Calculated properties

DFT (r2SCAN) predicts that Cd2SO (P-4m2) has a theoretical density of 5.531 g/cc, a mean nearest-neighbour (NN) spacing of 2.311 Å, an average distance d_avg from S to the 4 nearest atoms of 2.514 Å and an average distance d_avg from O to the 4 nearest atoms of 2.244 Å. hybrid DFT (HSE06) gives ordered ZnZr0.5Ti0.5N2 (P2/m) a theoretical density of 6.418 g/cc, a mean nearest-neighbour (NN) spacing of 2.143 Å, an a-axis lattice constant of 5.304 Å, a cell parameter along the b axis of 3.129 Å, a c of 5.416 Å and an angle between the a and c axes of the conventional cell of 110.2 °. DFT (r2SCAN) gives LuSeF (Cmcm) a theoretical density of 7.360 g/cc, a mean nearest-neighbour (NN) spacing of 2.409 Å, an a-axis lattice constant of 5.487 Å, a cell parameter along the b axis of 11.19 Å, a c of 4.010 Å and a d_min(Lu–any atom) of 2.237 Å. DFT (r2SCAN) predicts that MgPtP (P-6m2) has a theoretical density of 8.164 g/cc, a mean nearest-neighbour (NN) spacing of 2.519 Å, an a-axis lattice constant of 3.986 Å, a c of 3.700 Å and an average distance from the Pt site to its 3 nearest neighbors of 2.302 Å. hybrid DFT (HSE06) predicts that KRbCu2ZrTe4 (P2) has a theoretical density of 4.904 g/cc, a mean nearest-neighbour (NN) spacing of 2.932 Å, an a-axis lattice constant of 6.255 Å, a cell parameter along the b axis of 6.253 Å, a c of 8.003 Å and an angle between the a and c axes of the conventional cell of 112.6 °. DFT (r2SCAN) gives Rb2NaAgTiTe4 (C222) a theoretical density of 4.190 g/cc, a mean nearest-neighbour (NN) spacing of 2.961 Å, an a-axis lattice constant of 7.237 Å, a cell parameter along the b axis of 14.72 Å, a c of 6.399 Å and an average distance from the Te site to its 3 nearest neighbors of 2.826 Å. DFT (r2SCAN) predicts that CaLaAuCu intermetallic (F-43m) has a theoretical density of 7.527 g/cc, a mean nearest-neighbour (NN) spacing of 3.158 Å, an a-axis lattice constant of 7.293 Å and an average distance from the Cu site to its 8 nearest neighbors of 3.158 Å. r²SCAN+D3(BJ) predicts that V2TiS5Te (P3m1) has a theoretical density of 4.191 g/cc, a mean nearest-neighbour (NN) spacing of 2.421 Å, an a-axis lattice constant of 3.299 Å, a c of 18.40 Å and an average distance from the Ti site to its 6 nearest neighbors of 2.425 Å. DFT (r2SCAN) predicts that Sc2YAl2N5 (scandium yttrium aluminum nitride) (R3m) has a theoretical density of 4.671 g/cc, a mean nearest-neighbour (NN) spacing of 2.186 Å, an a-axis lattice constant of 3.124 Å, a c of 38.22 Å and an average distance from the Y site to its 6 nearest neighbors of 2.336 Å. DFT (r2SCAN) predicts that ordered HgBeS0.5Se1.5 (P3m1) has a theoretical density of 6.467 g/cc, a mean nearest-neighbour (NN) spacing of 2.325 Å, an a-axis lattice constant of 3.905 Å, a c of 13.38 Å and an average distance from the Hg site to its 4 nearest neighbors of 2.586 Å. DFT (r2SCAN) gives TiMg intermetallic (P4/nmm) a theoretical density of 3.082 g/cc, a mean nearest-neighbour (NN) spacing of 2.848 Å, an a-axis lattice constant of 2.883 Å, a c of 9.357 Å and an average distance from the Mg site to its 12 nearest neighbors of 3.102 Å. DFT (r2SCAN) gives TaAl2 (P4/mmm) a theoretical density of 6.152 g/cc, a mean nearest-neighbour (NN) spacing of 2.761 Å, an a-axis lattice constant of 4.792 Å, a c of 2.761 Å and an average distance d_avg from Al to the 15 nearest atoms of 3.466 Å. DFT (r2SCAN) gives Ga3SbS3 (Cm) a theoretical density of 4.023 g/cc, a mean nearest-neighbour (NN) spacing of 2.306 Å, an a-axis lattice constant of 13.39 Å, a cell parameter along the b axis of 3.903 Å, a c of 6.851 Å and an angle between the a and c axes of the conventional cell of 99.92 °. DFT (PBEsol) predicts that Ti2TaZrN4 (titanium tantalum zirconium nitride) (I4/mmm) has a theoretical density of 8.553 g/cc, a mean nearest-neighbour (NN) spacing of 2.159 Å, an a-axis lattice constant of 4.354 Å, a c of 8.682 Å and an average distance from the Zr site to its 6 nearest neighbors of 2.186 Å. DFT (r2SCAN) predicts that ordered Mg0.25Zn0.75SiAs2 (P1) has a theoretical density of 4.399 g/cc, a mean nearest-neighbour (NN) spacing of 2.384 Å, an a-axis lattice constant of 6.503 Å, a cell parameter along the b axis of 6.778 Å, a c of 7.984 Å and an average distance d_avg from Mg to the 4 nearest atoms of 2.571 Å. DFT (r2SCAN) gives ordered MgSe0.5Te0.5 (I-42d) a theoretical density of 3.553 g/cc, a mean nearest-neighbour (NN) spacing of 2.640 Å, an a-axis lattice constant of 6.210 Å, a c of 12.37 Å and an average distance from the Mg site to its 4 nearest neighbors of 2.689 Å.